Simulation summary

When In2Ga2Se3Te [R3m] is calculated with SevenNet-l3i5+D3(BJ) (machine-learned potential), the lowest optical phonon at the zone centre (negative if imaginary) is 16.21 cm⁻¹. When trigonal CdPb₂Se₃ [No. 164] (lattice fixed to that of MgPb₂Se₃) is calculated with r²SCAN, the lowest optical phonon at the zone centre (negative if imaginary) is 49.28 cm⁻¹. We ran PET-OMAD-S (machine-learned potential) on tetragonal BaCd₂AgSi [No. 107] and found that its lowest optical phonon at the zone centre (negative if imaginary) is 80.98 cm⁻¹. When YRu2SiP [I4mm] (on the lattice of YFe2SiP) is calculated with r²SCAN, the lowest optical phonon at the zone centre (negative if imaginary) is 182.4 cm⁻¹.